Simulation summary

DFT (r2SCAN) predicts that Ca6Se3O2 [C2/m, no. 12] (-0.5% isotropic strain within the (001) plane) has a theoretical minimum direct band gap of 0.566 eV.